First-principles data

Pb2CdSnCl8 (space group P2/m) by r2SCAN+rVV10 -> tin 5s band centre (filled states only, valence band top at zero) -4.50 eV, occupation n_5p per Sn atom 1.3, occupation n_3p per Cl atom 5.5, chlorine 3p band centre (filled states only, valence band top at zero) -2.55 eV
RbHg2MnBr8 (space group P-1) by r2SCAN+U+rVV10 -> me* (DOS) 1.3 m_0, effective conduction band density of states (300 K) 3.7e+19 cm^-3, gap to the next-higher conduction band in the same spin channel 2.20 eV, energy offset to the CBM of the other spin channel 1.79 eV, hole mass 1.5 m_0, valence-band density-of-states effective mass 1.6 m_0
Zr6ZnS2 (space group Pnnm) by r²SCAN -> formation energy from the elements -0.9 eV/atom
RbNaAuAs (space group P21/m) by r2SCAN+rVV10 -> electric field gradient Vzz at Rb -3.75 ×10²¹ V/m², ηQ(Rb) 0.85, Rb NQCC (absolute value) 12.1 MHz, max. NQR freq. (Rb) 6.74 MHz, electric field gradient Vzz at Na 0.56 ×10²¹ V/m², ηQ(Na) 0.35
Rb2VTeSe2 (space group C2/m) by r2SCAN+rVV10 -> absolute value of the spin moment μS at the V site (SOC included) 0.50 Bohr magnetons
Pd3Au2Zn (space group Cmmm) by r²SCAN -> electronic DOS at the Fermi energy 0.26 per eV per atom
ScPd9Sb2 (space group P4/mmm) by r²SCAN -> NN Pd–Pd separation 2.81 Å, minimum Pd–Sb interatomic distance 2.81 Å, minimum Sc–Pd interatomic distance 2.82 Å
ordered Ba0.25Ca0.75S (space group P4/mmm) by r2SCAN+rVV10 -> mean Bader effective charge QB of Ba 1.41 e, mean Bader effective charge QB of Ca 1.54 e, mean Bader effective charge QB of S -1.51 e
Sr2AuZn4Ga3 (space group P-4m2) by r²SCAN -> CIELAB lightness 84, CIELAB a* -5, CIE 1976 b* coordinate 8, colour coordinate C* (CIELAB) 9
BaMg3Pd2 (space group Cmcm) by r²SCAN -> reflectance at a wavelength of 450 nm 52 %, reflectance at a wavelength of 550 nm 60 %, reflectance at a wavelength of 633 nm 69 %, reflectance at a wavelength of 650 nm 70 %
Na2BiAsTe4 (space group P2/m) by r2SCAN+rVV10 -> energy spacing of the two uppermost valence bands 0.17 eV
SrRh2Ga5 (space group Immm) by r²SCAN -> electronic DOS at the Fermi energy 0.42 per eV per atom
C8H14O4 (space group P1) by r2SCAN+rVV10 -> bulk modulus K 15 GPa
V2Fe2Au (space group P4/mbm) by r²SCAN -> absolute value of the spin moment μS at the V site (SOC included) 1.53 Bohr magnetons, absolute value of the spin moment μS at the Fe site (SOC included) 2.29 Bohr magnetons, total ms (with SOC) 0.84 μB per formula unit
CaMgMnF6 (space group P-31c) by HSE -> theoretical band-gap energy 6.1 eV
LiTa2Te4 (space group C2/m) by r2SCAN+rVV10 -> mean atomic volume 25 Å3/atom
LaPd2Zn3 (space group P6/mmm) by r²SCAN -> La 5d partial density of states at the Fermi level per eV per La atom 1.53, La 4f partial density of states at the Fermi level per eV per La atom 0.11, Pd 4d partial density of states at the Fermi level per eV per Pd atom 0.28, Zn 3d partial density of states at the Fermi level per eV per Zn atom 0.013
CuFe2O2(PO4)2 (space group P21/c) by r2SCAN+U -> largest local spin moment inside an integration sphere 3.79 Bohr magnetons, energy change from the most favourable altermagnetic order to the most favourable competing order -6.5 meV per magnetic atom
LaMgCu2Si2 (space group P-3m1) by r²SCAN -> occupation n_3p per Si atom 3.5, EF-referenced center of mass of the occupied Si 3p partial DOS -2.79 eV
Y4S3 (space group C2/m) by r²SCAN -> Y 4d partial density of states at the Fermi level per eV per Y atom 0.68, S 3p partial density of states at the Fermi level per eV per S atom 0.049
ScZr2Ru (space group Imm2) by r²SCAN -> minimum Zr–Ru interatomic distance 2.68 Å, minimum Sc–Ru interatomic distance 2.72 Å
Hf3Ti2Ge3 (space group P63/mcm) by r²SCAN -> theoretical SOC-corrected band gap 0.00 eV
NiPd3Cu2 (space group Cmmm) by r²SCAN -> free-carrier plasma frequency 4.96 eV, Fermi-surface rms average of vF 5.29 ×10⁵ m/s, ρλ 14.5 ×10⁻¹⁶ Ω m², lowest free-carrier plasma energy 4.79 eV, maximum plasma frequency 5.16 eV, resistivity × MFP along the best axis 11.9 ×10⁻¹⁶ Ω m²
FeSc2TiO6 (space group P1) by r2SCAN+U shifted to the HSE06 gap -> theoretical E_onset − Eg 0.01 eV, direct absorption edge (α = 10 μm⁻¹) 3.92 eV, direct absorption coefficient at 589 nm 0.00 per μm, maximum theoretical PV efficiency for a 0.5-micrometer-thick absorber (direct absorption only) 8.0 %
CaAu2P4 (space group Fddd) by r²SCAN -> Im ε_inter at ħω = 0.5 eV 0.10, Im ε_inter at ħω = 0.75 eV 2.3, Im ε_inter at ħω = 1 eV 1.2, Im ε_inter at ħω = 1.25 eV 1.4, Im ε_inter at ħω = 1.5 eV 2.5, Im ε_inter at ħω = 2 eV 5.4
ScMg3Rh4 (space group R-3m) by r²SCAN -> unscreened free-carrier plasma energy ħω_p 6.04 eV, minimum unscreened ħω_p over polarizations 5.81 eV, lowest plasmon energy 15.11 eV, negative of the ratio of the real to the imaginary part of the permittivity at 633 nm 0.33, αs (opaque sample) 36 %, visible light transmittance of a 10 nm film 31 %
NaLiY2Te4 (space group P2/m) by r2SCAN shifted to the HSE06 gap+SOC -> refractive index n (λ → ∞) 2.67, high-frequency dielectric constant 7.12, real part of the complex refractive index at 589 nm 3.05, optical anisotropy Δn in the long-wavelength limit 0.150, refractive-index anisotropy at 589 nm 0.307, direct absorption edge (α = 1 μm⁻¹) 2.49 eV
PtCuAu2 (space group P4/mmm) by r²SCAN -> electric field gradient Vzz at Cu 0.77 ×10²¹ V/m², ηQ(Cu) 0.00, Cu NQCC (absolute value) 4.11 MHz, max. NQR freq. (Cu) 2.05 MHz
Sr3Au2Zn4 (space group C2/m) by r²SCAN -> free-carrier plasma frequency 4.81 eV, Fermi-surface rms average of vF 5.99 ×10⁵ m/s, ρλ 14.3 ×10⁻¹⁶ Ω m², lowest free-carrier plasma energy 4.07 eV, maximum plasma frequency 5.47 eV, resistivity × MFP along the best axis 11.2 ×10⁻¹⁶ Ω m²
Ni2PaO6 (space group C2/m) by r2SCAN+U -> saturation magnetization 0.11 T, degree of spin polarisation at the Fermi energy 100 %
Sc4Pt7Si2 (space group Pbam) by r²SCAN -> electric field gradient Vzz at Si -1.03 ×10²¹ V/m², ηQ(Si) 0.90
Ba4Ta2O9 (space group P-3c1) by r2SCAN shifted to the HSE06 gap -> ordinary refractive index at 589 nm 1.99, refractive index along the c axis at 589 nm 1.92